Calculated properties

According to derived from HSE06, and from a hydrogen-like model (on r²SCAN+rVV10's band mass), and from the study of a defect (r²SCAN+rVV10, against HSE06's band edges), a Cl_Se center in Y7As3Se6 (space group C2/m) has an E_form of ionized Cl at the CBM of -0.49 eV.